GGA-PBEsol predicts that Ru2Ga3 (I4/mmm) (+1.5% uniaxial strain along [100]) has a lowest Γ-point phonon frequency excluding acoustic modes (imaginary reported as negative) of 108.0 cm^-1.